Computed values

DFT-r2SCAN run on tetragonal SnInAg9Au (P4mm), neutral antisite Au on the Ag sublattice (next to 8 Ag, 2 Au and 2 Sn), simulation box of 24 atoms finished: average outward relaxation of the first-neighbor shell around the defect = 0.000 Å, largest displacement magnitude among host-lattice atoms = 0.037 Å
DFT-PBEsol run on orthorhombic Co3NiSi8 (Cmmm), neutral vacant Si site (next to 4 Co), simulation box of 24 atoms finished: average outward relaxation of the first-neighbor shell around the defect = -0.010 Å, largest displacement magnitude among host-lattice atoms = 0.014 Å
DFT-PBEsol run on trigonal ordered Mg0.5Zn0.5O (P3m1), neutral vacant O site (next to 1 Mg and 3 Zn), simulation box of 36 atoms finished: average outward relaxation of the first-neighbor shell around the defect = -0.130 Å, largest displacement magnitude among host-lattice atoms = 0.232 Å
DFT-r2SCAN run on trigonal GaIn2P3 (P3m1), neutral vacant P site (next to 1 Ga and 3 In), simulation box of 24 atoms finished: average outward relaxation of the first-neighbor shell around the defect = -0.159 Å, largest displacement magnitude among host-lattice atoms = 0.308 Å
DFT-PBEsol run on Rh2P (Fm-3m), neutral Rh-on-P antisite, 24-atom cell finished: average outward relaxation of the first-neighbor shell around the defect = 0.104 Å, largest displacement magnitude among host-lattice atoms = 0.104 Å
DFT-PBE run on SnSi7C8 (Pm), neutral Si-on-C antisite (site 3 of 8), 32-atom cell finished: average outward relaxation of the first-neighbor shell around the defect = 0.214 Å, largest displacement magnitude among host-lattice atoms = 0.277 Å
PBE+D3(BJ) run on HfTiTe4 (P-3m1), neutral Hf vacancy, 24-atom cell finished: average outward relaxation of the first-neighbor shell around the defect = -0.096 Å, largest displacement magnitude among host-lattice atoms = 0.097 Å
DFT-PBE run on rhombohedral LuY3O6 (R3), neutral vacant Y site (site 3 of 3), simulation box of 30 atoms finished: average outward relaxation of the first-neighbor shell around the defect = 0.295 Å, largest displacement magnitude among host-lattice atoms = 0.328 Å